PBEsol predicts that monoclinic RbSrFe4As4 (C2/m) (fixed KSrFe4As4 cell) (remark: doubtful) has a net spin moment of 0.07 μ_B/atom.

WC gives rhombohedral NiPt (R-3m) (fixed NiCu cell) a net spin moment of 0.35 μ_B/atom. In the lab, unstrained NiPt (disordered, Fm-3m) shows a saturation moment per atom of 0.25 μB (disordered, vibrating sample magnetometer).